Computed values

compound & space group & case & functional & remark & result \\
\hline
Zn6P3As & R-3m & - & PET-MAD-S 1.6 (machine-learned potential) & - & K_0 76 GPa \\
ordered NbAs0.5P0.5 & No. 8 & +1% uniaxial deformation along [001] & PET-OMat-S (machine-learned potential) & - & mean atomic volume 17.1 Å³ per atom \\
In2AlP2As & No. 119 & - & GFN1-xTB (tight binding) & - & minimum optical phonon frequency ω_min at the Γ point (imaginary modes negative) 32.43 cm-1 \\
layered perovskite Li2SrTa2O7 & No. 139 & -1.5% uniaxial deformation along [001] & r2SCAN & - & hole conductivity effective mass (directional harmonic mean) 1.513 m_0; strain-induced change in total energy 0.800 meV/atom; σ_uniaxial (tensile > 0) -1.232 GPa \\
nevskite (BiSe) & No. 164 & - & RPBE+D3 & - & calculated VBM–CBM gap 0.00 eV \\
InAlNSb & R3m & +2% biaxial strain in the (0001) plane & PBE & doubtful & average electron speed at the Fermi level 4.163 10⁵ m/s \\
LaCo8Si5 & No. 140 & - & PBE & - & net spin moment 0.17 μB/atom \\
AgPt3B & No. 191 & - & PW91 & - & heat of formation -0.21 eV atom⁻¹ \\